crystal; symmetry; functional; result
Pd5Te6; C2/m, no. 12; DFT-r2SCAN; "reflectance at 450 nm 60 %; reflectance at 550 nm 76 %; reflectance at 633 nm 80 %; reflectance at 650 nm 80 %"
C17H15BF2N2O2; P-1, no. 2; r²SCAN+rVV10; "hole mass 26° off the a-axis 14 m_e; hole effective mass at 18° from [110] 34 m_e"